Simulation summary

Compound & Space group & Case & Method & Nearest-neighbor S-O distance (charge state +2) [Å] & Sulfur displacement from the lattice site in the +2 charge state [Å] \\
\hline
α-quartz SiO2 & P3221 & S on O's site & HSE06 & 1.77 & 1.03 \\